Calculated properties

Li₄Nb₂Ni₃O₁₆Sn₃ (No. 8); r2SCAN+U; magnetic moment per atom 0.00 μB/atom
YAu2Sb (I4/mmm); r2SCAN; ω_p 6.04 eV; RMS Fermi velocity 9.41 ×10⁵ m/s; λ × ρ_0 13.4 ×10⁻¹⁶ Ω m²; minimum plasma frequency 5.51 eV; largest intraband plasma frequency 6.98 eV; resistivity scaling figure of merit ρλ for the best axis 10.8 ×10⁻¹⁶ Ω m²
CuRbS₂SeTi (No. 11); HSE06; computed band gap 1.02 eV
Ir₂La₃Zn₄ (No. 12); r2SCAN; hyperbolic spectral bandwidth Δ(ħω) 0.00 eV; average interband ε₂ between 800 and 2500 nm 44
GaMn₇N₂ (No. 123); r2SCAN; average partial charge on manganese by Bader partitioning 0.56 e; average partial charge on gallium by Bader partitioning -0.60 e; average partial charge on nitrogen by Bader partitioning -1.67 e
HfRaS₃ (No. 221); r2SCAN+rVV10; m*_DOS (electrons) 1.1 m_0; N_C (300 K) 2.8e+19 per cm³; energy distance from the lowest conduction band to the next 0.00 eV; effective hole mass 0.92 m_0; m_dh* 3.2 m_0; effective valence band density of states (300 K) 1.5e+20 per cm³
YMg14Cu (P-6m2); r2SCAN; imaginary part of the interband dielectric function at 3 eV 5.9; imaginary part of the interband dielectric function at 5 eV 1.3
PdS₄Zr₂ (No. 227); r2SCAN; imaginary part of the interband dielectric function at 0.5 eV 15; imaginary part of the interband dielectric function at 0.75 eV 8.7; imaginary part of the interband dielectric function at 1 eV 9.3; imaginary part of the interband dielectric function at 1.25 eV 17; imaginary part of the interband dielectric function at 1.5 eV 15; imaginary part of the interband dielectric function at 2 eV 14
AlBaO₅Pa (No. 15); r2SCAN shifted to the HSE06 gap; refractive index at 589 nm for light polarized at 16° to a 1.83; real part of the refractive index for E ∥ b at 589 nm 1.86; n(589 nm) at 39° from c 1.87
LuAlO₃ (LuAP) (No. 63); r2SCAN shifted to the HSE06 gap; index of refraction for a-polarized light (589 nm) 1.84; real part of the refractive index for E ∥ b at 589 nm 1.84; refractive index at 589 nm for light polarized along c 1.83 [observed: LuAlO3 (Pnma): refractive index 1.94 (298 K, Ce-activated)]
Mo4ZnGaC2 (P-6m2); r2SCAN; V_zz at the Zn nucleus -5.80 ×10²¹ V/m²; EFG asymmetry (Zn) 0.00; Zn NQCC (absolute value) 17.1 MHz; highest zero-field quadrupole resonance frequency of the Zn nuclei 5.13 MHz; V_zz at the Ga nucleus -12.3 ×10²¹ V/m²; EFG asymmetry (Ga) 0.00
Pt2SnBi3 (Pm); r2SCAN+rVV10; reflectivity (450 nm) 63 %; reflectivity (550 nm) 61 %; reflectivity (633 nm) 59 %; reflectivity (650 nm) 60 %
LaPtAl (Pnma); r2SCAN; reflectivity (450 nm) 47 %; reflectivity (550 nm) 49 %; reflectivity (633 nm) 53 %; reflectivity (650 nm) 53 %
PdS₆V₃ (No. 2); r2SCAN; formation enthalpy -0.96 eV per atom
BeSnTh (No. 194); r2SCAN; formation enthalpy -0.47 eV per atom
GaMg₃Rh₄ (No. 123); r2SCAN; real part of the dielectric function at 633 nm -3.2; ε_2 at 633 nm 14
GePdU (No. 62); r2SCAN; elastic stiffness C11 111 GPa; elastic stiffness C12 61.2 GPa; elastic stiffness C13 77.0 GPa; elastic stiffness C22 200 GPa; elastic stiffness C23 96.0 GPa; elastic stiffness C33 194 GPa
Hf₂K₃LiTe₆ (No. 12); r2SCAN+rVV10; n(K 3p) per atom summed over filled states 6.0; normalized first moment of the occupied K 3p projected density of states about the VBM -14.19 eV; n(Hf 5d) per atom summed over filled states 2.7; n(Te 5s) per atom summed over filled states 1.8; normalized first moment of the occupied Te 5s projected density of states about the VBM -10.52 eV; n(Te 5p) per atom summed over filled states 4.8
C₁₆H₁₆CdO₁₀S (No. 5); r2SCAN+rVV10; shear modulus of elasticity 8.2 GPa; tensile modulus 21.5 GPa; Poisson ratio (ν) 0.31; theoretical density 2.03 g/cm3; bulk modulus B 18.1 GPa; Ranganathan–Ostoja-Starzewski anisotropy index 1.6
Au₆InZr (No. 25); r2SCAN; imaginary part of the interband dielectric function at 0.5 eV 77; imaginary part of the interband dielectric function at 0.75 eV 61; imaginary part of the interband dielectric function at 1 eV 44; imaginary part of the interband dielectric function at 1.25 eV 31; imaginary part of the interband dielectric function at 1.5 eV 26; imaginary part of the interband dielectric function at 2 eV 20
Ag₃CsLa₂S₅ (No. 63); r2SCAN+rVV10 shifted to the HSE06 gap; computed E_onset − E_g 0.10 eV; direct optical absorption onset E_onset at 10 μm⁻¹ 3.49 eV; α_direct at λ = 589 nm 0.00 per μm; ideal solar cell efficiency for a 0.5 μm thick absorber with direct absorption only 6.9 %
FeRu₃V₄ (No. 47); r2SCAN (remark: metallic, and in good metals electrons carry most of the heat); Pugh's ductility index (B/G) 2.58; P-wave velocity V_P 6.22 km s⁻¹; transverse wave speed c_T 3.14 km s⁻¹; Debye velocity 3.52 km s⁻¹; Debye temperature θ_D 444 K; κ_min 1.2 W/(m K)
CoNbPtRh (No. 47); r2SCAN; n(Nb 4d) per atom summed over filled states 4.1; DOS-weighted average of E − E_F over occupied Nb 4d states -3.53 eV; n(Co 3d) per atom summed over filled states 7.7; DOS-weighted average of E − E_F over occupied Co 3d states -2.32 eV; n(Rh 4d) per atom summed over filled states 8.3; DOS-weighted average of E − E_F over occupied Rh 4d states -3.27 eV
Cl₆CsMgRu (No. 149); r2SCAN+rVV10; computed band gap 0.67 eV